We ran r²SCAN on cobalt on the silver site in chalcopyrite silver gallium telluride (substituted fraction x = 1/10) and found that its unit-cell edge length a is 6.325 angstrom, its lattice parameter c is 12.20 angstrom, its mean dopant–neighbour distance over the 4 closest atoms is 2.599 angstrom and its volumetric strain based on volume per atom is -0.625 %.